With PBE+rVV10L, we obtain for a two-dimensional crystal of GeBiSbTe₄ (Cm) (layer number N = 1) (remark: doubtful) an ionization potential (IP) of 5.18 eV.

With PBE+D3(BJ), we obtain for a sheet of AlGaCl6 (C2) (1 layer) an ionization potential (IP) of 7.90 eV.

Calculations on a (11-20)-oriented In₃GaN₄ surface (R3m) (film 3.4 angstroms in thickness) with DFT (PBEsol) yield an ionization potential (IP) of 5.56 eV.

Calculations on the (010) surface of Na2PbO2 (P212121) (13.5 Å film) with DFT (PBE) yield an ionization potential (IP) of 3.66 eV.